crystal; symmetry; case; functional; remark; result
Si(100)-(2×1), with one H on each dimer atom; -; band of the symmetric C-H stretch of CH3 bonded to C (4 modes per cell) at the reacting site after the step Si-H* + Ir(acac)3 → Si-Ir(acac)2* + Hacac, 1.2 nm² cell; rev-vdW-DF2; the product may have lower forms; harmonic wavenumber (intensity-weighted mean) 2938 cm-1
the aqueous cleavage of the Si-N bond of Si(NH2)3-NH2 (a cluster model of silicon nitride) by water; -; no further explicit waters, etchant at 1 mol/L, associative path; ωB97M-V/SMD//B3LYP-D4; this method missed its lab check; "electronic energy of the reactant complex relative to the separated reactants -21.7 kJ/mol; electronic energy of the first transition state relative to the separated reactants (Si-O forms and H transfer) 63.9 kJ/mol; electronic energy of the intermediate relative to the separated reactants (adduct) -41.4 kJ/mol; electronic energy of the second transition state relative to the separated reactants (Si-N breaks) -29.5 kJ/mol; electronic energy of the product complex relative to the separated reactants -68.6 kJ/mol"
amorphous indium gallium zinc oxide with an atomic ratio of In:Ga:Zn = 1:3:6; -; "Ga atom (bonded to 4 O; 2.59 Å from the defect) at interstitial H (charge -1; as a hydroxyl; nearest metals Zn at 2.4 Å, In at 2.6 Å, Ga at 2.6 Å, Ga at 2.6 Å and Zn at 2.7 Å)"; DFT (r2SCAN); "not checked against measurements; a learned potential made the glass; metals trap two of the electrons, and in HSE06 such forms are almost never as stable as charge +1; without the cell's charged background, about 0.2 eV higher per unit of positive charge; with the core hole its sign may differ"; "initial-state Ga 1s binding-energy shift (relative to its element's mean in the defect-free film) -0.01 eV; initial-state Ga 1s binding-energy shift (relative to the same atom without the defect) 0.05 eV"
ruthenium aluminide (RuAl); No. 221; aluminum-site rhenium, chemical potentials bounded by the elemental phases or spontaneous vacancy formation, competing compounds not considered; optB86b-vdW on r²SCAN geometries; not checked against measurements; "solution energy (Ru-rich, Re from bulk Re) -0.23 eV; solution energy (Al-rich, Re from bulk Re) 1.02 eV"
anatase TiO2; I41/amd; Mn on Ti's site, charge -1, spin 2, about D2d symmetry; DD-PBE0 on HSE06 geometries; -; "net spin on all the Mn atoms 3.67 electrons; net spin on all the O atoms 0.17 electrons; net spin on all the Ti atoms 0.17 electrons"
amorphous Ga2O3; -; O atom (neighbours Ga at 1.86 Å (which has 5 O), Ga at 1.86 Å (4 O), Ga at 1.89 Å (5 O)), defect-free, quenched sample 8, 1 eV broadening, energy scale calibrated to ZnO's measured peak; r²SCAN with half a core hole; "such values missed their lab check; a learned potential made the glass"; "onset of the O K-edge absorption (where the cross-section reaches 0.25 Mb) 533.09 eV; centroid of the O K-edge absorption (over 528 to 548 eV) 539.63 eV; peak energy of the O K-edge absorption (1st of 3 peaks) 535.1 eV; peak energy of the O K-edge absorption (2nd of 3 peaks) 537.7 eV; peak energy of the O K-edge absorption (3rd of 3 peaks) 540.6 eV"
fluorine substituting for oxygen in amorphous indium gallium zinc oxide (In:Ga:Zn = 1:4:1); -; site: O, original bonds: O–Ga 1.82 Å, O–Ga 1.83 Å, O–Zn 2.02 Å; DD-PBE0; "a learned potential made the glass; not checked against measurements; one site in one model; it settled at another place or with other bonds; includes a lasting rearrangement of the glass"; Fermi level, counted upwards from the conduction band minimum, at which the ion takes two electrons and parts into a neutral O vacancy and a distant ion (charge +1) -0.23 eV
V_O in a-In-Ga-Sn-O (In:Ga:Sn = 4:1:1); -; site-averaged (3 sites), O site coordinated by 3 In + 1 Sn, E_F = E_CBM, reference ½O2; hybrid DFT (HSE06); "a learned potential made the glass; not checked against measurements; some of its traps are shallow in r2SCAN, and may ionise in a larger cell"; formation energy (charge 0) 3.30 eV
c-boron nitride; -; beryllium–vacancy complex (Be_B–V_N), charge +1, spin 1/2, about C3v symmetry, nucleus: B with 4 N at 1.55 to 1.61 Å, 2.4 Å from the atom with the most spin, mean of 3 alike; hybrid DFT (HSE06); -; "quadrupole coupling eQVzz/h of ¹¹B 0.71 MHz; field-gradient asymmetry η 0.19; net spin on the atom (in its Voronoi cell) 0.006 electrons; net s spin on the atom (in its PAW sphere) 0.001 electrons; net p spin on the atom (in its PAW sphere) 0.003 electrons"
hydroxylated h-La2O3(0001) (10.0 OH nm⁻²); -; band of the O-H stretch of OH bonded to three La (3 modes per cell) at the reacting site before the step O-H* + HfCl4 → O-HfCl3* + HCl, cell covering 1.2 square nanometres; DFT (PBEsol); "not checked against measurements; one of several forms of this termination; rough, from few k-points"; infrared intensity (per cell, summed over both in-plane directions) 0.8 km/mol
the reaction AlH(CH3)2* → AlH(CH3)* + CH3* on Al/Ni-terminated NiAl(110) precovered with 2.4 dmap per nm²; -; 1.64 nm² cell, dmap: 1-dimethylamino-2-propoxide; harmonic transition-state theory on optB88-vdW//rev-vdW-DF2; "the same calculation in rev-vdW-DF2 missed its lab check on clean surfaces' barriers; the layer rearranges into a higher form than its reference, and a lower one may exist; an adsorbed state may be short-lived; the layer has a lower arrangement that the search missed"; "log10 of the forward rate constant in s⁻¹ (200 °C) 4.5; log10 of the forward rate constant in s⁻¹ (300 °C) 5.9; log10 of the forward rate constant in s⁻¹ (400 °C) 6.9"
ZrO2; P21/c; baddeleyite structure, axes a < b < c, β = 99°, in shear on (011) along [100], other stresses relaxed; DFT (PBEsol); "the same calculation in r2SCAN missed its lab check; the functionals may not fail in the same way; the crystal gives way abruptly"; ideal shear strength (first peak of the true stress) 12.4 GPa